Q: What does PBE give for K2AuF4 [No. 12] (remark: doubtful)?
A: The mean distance to the nearest neighbour is 2.350 Å, the lattice constant c is 6.613 Å and the mean distance from the Au site to its 2 nearest neighbours is 2.017 Å.

Q: What does PBE give for cubic STO [No. 221] (using the BaTiO3 cell parameters)?
A: The mean distance to the nearest neighbour is 2.182 Å and the mean distance from the Sr site to its 12 nearest neighbours is 2.849 Å.

Q: What does PBE give for PtNiSi2 [No. 26] (using the PtPdSi2 cell parameters)?
A: The mean distance to the nearest neighbour is 2.397 Å and the mean distance from the Ni site to its 10 nearest neighbours is 2.644 Å.

Q: What does PBEsol give for Zr2Ti2VN5 [No. 160] (shear strain of +3% between the [11-20] and [0001] directions)?
A: The mean distance to the nearest neighbour is 2.120 Å, the shortest distance from Ti to its first shell of neighbours is 2.085 Å and the longest distance from Ti to its first shell of neighbours is 2.175 Å.

Task: estimate the r2SCAN+D3(BJ) result for HfTiS4 [P-3m1] (+2% biaxial strain in the (0001) plane, other dimensions held).
Answer: mean distance to the nearest neighbour 2.496 Å, shortest distance from Hf to its first shell of neighbours 2.529 Å and longest distance from Hf to its first shell of neighbours 2.529 Å

Q: What does PBE give for Hg5Zn3S7Se [P3m1] (-1.5% biaxial strain in the (11-20) plane, other dimensions held)?
A: The mean distance to the nearest neighbour is 2.459 Å, the shortest distance from S to its first shell of neighbours is 2.328 Å and the longest distance from S to its first shell of neighbours is 2.552 Å.

Q: What does PBE give for CuBF4 [Cmcm] (on the lattice of NaBF4)?
A: The mean distance to the nearest neighbour is 1.572 Å.

Q: What does r2SCAN give for TaW3Ag [No. 8] (+2% uniaxial deformation along [001], cell otherwise fixed)?
A: The mean distance to the nearest neighbour is 2.742 Å, the shortest distance from Ag to its first shell of neighbours is 2.771 Å and the longest distance from Ag to its first shell of neighbours is 3.258 Å.

Q: What does PBE give for Ga4P3As [P-4m2] (on the lattice of In4P3As)?
A: The mean distance to the nearest neighbour is 2.596 Å and the mean distance from the Ga site to its 4 nearest neighbours is 2.605 Å.

Q: What does PBEsol give for GeSi7 [No. 8] (using the SnSi7 cell parameters)?
A: The mean distance to the nearest neighbour is 2.401 Å and the mean distance from the Ge site to its 4 nearest neighbours is 2.438 Å.

Q: What does r2SCAN give for ruthenium monosilicide [No. 198] (using the NiSi cell parameters)?
A: The mean distance to the nearest neighbour is 2.304 Å and the mean distance from the Ru site to its 7 nearest neighbours is 2.394 Å.

Q: What does PBEsol give for Mn2CoNi [No. 47] (+2% equibiaxial strain in (001), other strain components zero)?
A: The mean distance to the nearest neighbour is 2.441 Å and the shortest distance from Mn to its first shell of neighbours is 2.425 Å.

Q: What does PBEsol give for Cs2NaAlCl6 [Fm-3m] (-3% biaxial strain in the (001) plane, other dimensions held)?
A: The mean distance to the nearest neighbour is 2.586 Å, the shortest distance from Cl to its first shell of neighbours is 2.304 Å and the longest distance from Cl to its first shell of neighbours is 2.339 Å.

Q: What does PBEsol give for a two-dimensional (2D) nanosheet of AgCrP2Se6 (uniaxial strain of +1.2% in the sheet plane, transverse to the shortest primitive vector)?
A: The mean distance to the nearest neighbour is 2.308 Å, the height between the outermost atoms is 3.353 Å, the shortest distance from Cr to its first shell of neighbours is 2.517 Å, the longest distance from Cr to its first shell of neighbours is 2.524 Å and the transverse strain in the plane is -0.501 %.

Task: estimate the PBEsol result for a two-dimensional (2D) nanosheet of Ni2SeTe (uniaxially strained by +1.2% along a shortest lattice vector).
Answer: mean distance to the nearest neighbour 2.337 Å, height between the outermost atoms 3.414 Å, shortest distance from Se to its first shell of neighbours 2.287 Å, longest distance from Se to its first shell of neighbours 2.336 Å and transverse strain in the plane -0.466 %

Task: estimate the PBE result for Li2AgAs [No. 63] (using the Li2AgSb cell parameters).
Answer: mean distance to the nearest neighbour 2.696 Å and mean distance from the As site to its 10 nearest neighbours 2.943 Å